Computed values

r²SCAN predicts that an O atom (bonded to 3 In and 2 Zn; to 2 In and 2 Zn without the defect; 3.27 Å from the defect) at an O vacancy (charge +2; the missing O was bonded to 2 In and 1 Zn; nearest metals In at 2.1 Å, Zn at 2.4 Å, In at 3.0 Å, Zn at 3.0 Å and In at 3.2 Å) in indium zinc oxide (amorphous, 2 In per 1 Zn) (remark: not checked against measurements; a learned potential made the glass; includes a lasting rearrangement of the glass; without the cell's charged background, about 0.2 eV higher per unit of positive charge; with the core hole its sign may differ) has an initial-state ΔBE(O 1s) vs. the O mean in the defect-free film of -0.04 eV and an O 1s BE shift (initial state only, same atom, defective minus pristine) of 0.17 eV. HSE gives interstitial O near the interface of amorphous HfO2 on amorphous In2O3 (2.3 Å into the amorphous In2O3 from interface 2, bonded to 1 In + 1 O at charge +2, bonded to 3 In at charge -2, Fermi level at the VBM of amorphous In2O3, against O2 molecules) (remark: one site in one model; not converged with the cell's size; not checked against measurements) a formation energy for a defect charge of +2 of -1.29 eV and a formation energy for a defect charge of +1 of -0.24 eV. PBE0-D3(BJ)//ωB97X-D3(BJ) predicts that the gas-phase conversion of SiF4 to SiF3OCH(CH3)2 via protonolysis by CH3CH(CH3)OH with release of HF (remark: the same calculation in ωB97M-V missed its lab check on activation energies) has a ΔH‡(298 K) relative to separated reactants on the singlet surface of 63.3 kJ/mol. r²SCAN gives near-interfacial oxygen vacancy in the SiO2/GaN(1-100) system (molecular O2 reference state, Fermi level at E_v of GaN, site bonded to 2 Si lying 1.5 Å into amorphous SiO2 from interface 1) (remark: one site in one model; not checked against measurements) a formation energy for a defect charge of 0 of 5.28 eV. PBEsol ΔSCF on r2SCAN+rVV10 geometries predicts that a Cl atom (in ClSi; bonded to Si) of reacted Si2Cl6 (split into Cl3Si (on Pd), 2 × Cl (on Pd) and ClSi (on Pd)) on bare Pd(111) (coverage 0.95 per nm²) (remark: not checked against measurements; other products may be lower) has a BE(Cl 2p3/2) + Φ(adsorbate-free surface) − BE(Cl 2p3/2, Cl bonded to Si in Si2Cl6 gas) of -1.95 eV. a mean-field microkinetic model on RPBE//rev-vdW-DF2 (worse than guessing on published processes) predicts that Pt-on-Pt(111) thermal ALD, CpPtMe3 pulse then (CH3)2NNH2 pulse (doses: 10 Pa for 2 s then 100 Pa for 10 s, with 5 s purges) (remark: this model missed its lab check; the precursor already loosens a ligand as it lands; the model has no sink for the precursor's carbon, so any that stays limits growth; no growth of Pt; that may be false, as this functional puts deposition too far uphill) has a net growth per cycle (GPC) of Pt at 100 °C of 0.00 atoms/nm², a net growth per cycle (GPC) of Pt at 200 °C of 0.00 atoms/nm², a net growth per cycle (GPC) of Pt at 300 °C of 0.00 atoms/nm² and a net growth per cycle (GPC) of Pt at 400 °C of 0.00 atoms/nm². r2SCAN-D4//ωB97X-D3(BJ) gives an intermediate of the gas-phase addition Nb((CH3)3CN)(N(CH3)2)3 + BCl3 → Nb(BCl2NC(CH3)3)(N(CH3)2)3Cl (singlet spin state, old bonds retained alongside the new) (remark: not checked against measurements) a H − H(separated reactants) at 298 K of -134.7 kJ/mol. HISS predicts that O_i close to the Si(110)–SiO2 boundary (a-SiO2, 5.7 Å from interface 2, neighbours 1 H + 1 O at q = 0, 1 H + 1 Si at q = -2) (remark: one site in one model; the defect moves or rebonds away from this site; not converged with the cell's size; the same calculation in HSE06 missed its lab check) has a U_eff = E(q+1) + E(q−1) − 2E(q) at q = -1 of -0.69 eV.